Y2CF2 (P-3m1) by r2SCAN → bulk modulus B 124 GPa
CoBe2Al4 (Cmcm) by r2SCAN → bulk modulus B 117 GPa
Pd6PH3 (P4mm) by r2SCAN → bulk modulus B 169 GPa
Co2Fe3Se13 (P21/m) by r2SCAN → bulk modulus B 56 GPa
ScTi4C4O (P42/m) by r2SCAN → bulk modulus B 234 GPa
Sr3SbO (Pm-3m) by r2SCAN+rVV10 → bulk modulus B 51 GPa
AgCu4CdSn2Te4Se4 (P-42m) by PBEsol → bulk modulus B 58 GPa
Rb2ZnAlAs2Br (P3m1) by r2SCAN → bulk modulus B 33 GPa
Ga4Ge3SiO8N4 (P2) by r2SCAN → bulk modulus B 206 GPa
BaCaPCl (R3m) by r2SCAN → bulk modulus B 33 GPa
Na3AgTe2 (Ibam) by r2SCAN+rVV10 → bulk modulus B 22 GPa
Sn3TaO8 (Immm) by r2SCAN → bulk modulus B 183 GPa